{"formula": "HfPt₃Se₅Te₃", "sg": "P3m1, trigonal", "case": "V_{Te}[0] defect (site 2 of 3), 36 atoms per supercell", "xc": "rVV10", "N(E) within ~0.4 eV of EF [states/eV per atom]": 0.421}
{"formula": "Hf₂Zr₇", "sg": "P-62m, hexagonal", "case": "Ta_{Zr} defect (11-fold site), 1 out of 21", "xc": "optPBE-vdW", "N(E) within ~0.4 eV of EF [states/eV per atom]": 1.216}
{"formula": "L12 Fe₃Pt", "sg": "Pm-3m, cubic", "case": "Pd_{Pt} defect, 1 out of 8", "xc": "HSE06", "remark": "doubtful: the cells may be in different spin or electronic states, so their differences needn't come from the stated change", "N(E) within ~0.4 eV of EF [states/eV per atom]": 0.317, "spin polarization P close to the Fermi level [%]": -47.12, "net magnetic moment of the simulation cell (spin only) [μ_B]": 77.88, "largest on-site spin moment [μ_B]": 3.275}
{"formula": "Pt₂GeSi₂", "sg": "P-1, triclinic", "case": "V_{Pt}[0] defect (9-fold site), 30 atoms per supercell", "xc": "HSE06", "N(E) within ~0.4 eV of EF [states/eV per atom]": 0.276}